Computed values

HSE06+D3 predicts that a 2D sheet of rhombohedral TeSe$_{2}$ in #166 (3-layer slab) has a theoretical bandgap energy of 0.6 eV.
r2SCAN gives tetragonal CoRh$_{4}$(1 1 0) in #87 (slab thickness = 4.2 Å) a vacuum work function of 4.5 eV.